{"formula": "TiSi4C5", "sg": "R3m, no. 160", "xc": "SevenNet-l3i5 (machine-learned potential)", "bulk modulus [GPa]": 175}
{"formula": "SrNaIn2", "sg": "Fm-3m, no. 225", "xc": "PET-OMat-S (machine-learned potential)", "lowest optical phonon at the zone centre (negative if imaginary) [cm⁻¹]": 56.12}